H3KMn (Pm-3m, cubic), collinear AFM, moments changing sign from one (110) plane to the next by PBEsol → magnetic moment per atom 0.0 μB/atom
bcc nickel by rSCAN → magnetic moment per atom 0.7 μB/atom [experiment: Ni (bcc, Im-3m): saturation moment per atom = 0.52 μB (film, grown on GaAs(100), thickness up to 3.5 nm)]
AlGd2P3Sr (Cmce, orthorhombic) by PBE+U → magnetic moment per atom 2.1 μB/atom
Fe3Ge2Mo3 (Pmmm, orthorhombic), uniaxial [100] strain of -4.5% by PBE → magnetic moment per atom 0.7 μB/atom